DFT results

Mg3BN3 (space group P63/mmc); DD-RSH-CAM; calculated widest gap near the Fermi level: 3.584 eV; calculated gap between filled and empty levels: 3.584 eV